{"formula": "Si diffusion along the Σ17 (530)[001] symmetric tilt grain boundary in bcc W", "xc": "r2SCAN", "remark": "this method missed its lab check", "relative energy of substitutional Si, referenced to the most stable Si state there [eV]": 0.07, "excess energy of the Si_W–V_W defect complex over the most favorable Si state there [eV]": 1.15, "relative energy of the Si interstitial or interstitialcy, referenced to the most stable Si state there [eV]": 0.00}